Computed values

tetragonal MgGeSb2 in I-42d by mBEEF (remark: doubtful: it includes the strain energy of another functional's geometry) => energy of formation -0.1 eV/atom
tetragonal GeSiO4 in P-421m, (001) surface plane, d_slab = 11.2 Å by HSE06@PBE => calculated smallest direct gap 2.928 eV
trigonal Ba2Pt3Zn6 in P31m, V_Zn[0] (8-fold site), cell size N_atoms = 33 by r2SCAN => density of states within about 0.4 eV of the Fermi level 0.358 states/eV per atom
trigonal SrPtWO6 in P312, (11-20) surface plane, d_slab = 7.9 Å by PBEsol (remark: doubtful: a missing or small moment may come from starting with too little spin, or none) => surface energy 1.2 J/m2
trigonal Zr6RhAs2 in P31m, V_Zr[0] (14-fold site), cell size N_atoms = 27 by vdW-DF2 => density of states within about 0.4 eV of the Fermi level 0.845 states/eV per atom
orthorhombic La4GeP2 in Cmcm, (010) surface plane, d_slab = 13.7 Å by HSE06 => work function 2.8 eV
Pb3Sn2SeTe4 in I4/mmm, (110) surface, 12.6 Å film by optB88-vdW => ionization energy 4.5 eV
cubic RuCoGaGe in F-43m by PBEsol => bulk modulus 212 GPa
orthorhombic In3Ga4AlAs8 in Amm2 by PBEsol => lattice constant a 8.226 Å, lattice constant b 8.218 Å, lattice constant c 11.66 Å
trigonal K2Pb2AsSb in P3m1, Sb_i[0], cell size N_atoms = 24 by HSE06 => calculated gap between filled and empty levels 0.000 eV
double hexagonal close-packed FeH, (11-20) surface plane, d_slab = 3.9 Å by HSE06 => net moment 1.5 μB/atom
monoclinic NbCrTe5 in P21/m, (100) surface plane, d_slab = 8.8 Å by r2SCAN => net moment 0.3 μB/atom
trigonal AlBPSb in P3m1 by r2SCAN => shear modulus (Hill average) 64.15 GPa, Young's modulus (Hill average) 156.3 GPa, elastic constant C11 190.6 GPa, elastic constant C12 48.05 GPa, elastic constant C13 30.70 GPa, elastic constant C33 234.0 GPa
tetragonal InGa2AlP4 in I-4, Cd_Al, substituted fraction x = 1/4 by MS0 => calculated widest gap near the Fermi level 1.940 eV, calculated gap between filled and empty levels 0.000 eV
orthorhombic Sr2Ir3AgGe4 in C222 by r2SCAN => lattice constant a 6.181 Å, lattice constant b 6.184 Å, lattice constant c 10.17 Å
Ta2Pt3S2Se8 in C2/m by rVV10 => energy of formation -0.5 eV/atom